| Compound | Space group | Theory | net magnetization [Bohr magnetons per atom] |
|---|---|---|---|
| RuRhCo | Imm2 | PBE | 0.27 |